Computed values

According to r2SCAN, HfCaNa₂Te₄ in #10 (at 8 GPa) has an atomic volume of 25.8 A^3/atom.